r2SCAN molecular dynamics predicts that the recoil ejection of O from the surface of (10-10)-oriented ruthenium with 2.2 × 10¹⁴ oxygen atoms/cm² added to its bare surface (6.315 eV primary knock-on atom O in the topmost position, 3 O–Ru bonds to the slab, directed along the normal toward vacuum, 0.92 nm² cell, 0 K, one simulation) has a greatest force pulling the O back of 4.54 eV/Å, a rise of the O at the greatest force of 0.80 Å, an angle of its flight from the normal (as the O comes clear) of 45 degrees, a kinetic energy of its lateral motion (as the O comes clear) of 0.32 eV, a kinetic energy of the slab (as the O comes clear) of 0.09 eV and a largest displacement in the slab (as the O comes clear) of 0.15 Å.
r2SCAN molecular dynamics gives the recoil ejection of O from the surface of bare bixbyite In2O3(111) (7.03 eV recoil of the topmost O atom (3 O-In bonds to the surface) at 25° to the outward normal, random open azimuth, 1.78 nm² supercell, 0 K, one trajectory) a greatest force pulling the O back of 4.33 eV/Å, a rise of the O at the greatest force of 0.96 Å, an angle of its flight from the normal (as the O comes clear) of 50 degrees, a kinetic energy of its lateral motion (as the O comes clear) of 0.49 eV, a kinetic energy of the slab (as the O comes clear) of 0.73 eV and a largest displacement in the slab (as the O comes clear) of 0.43 Å.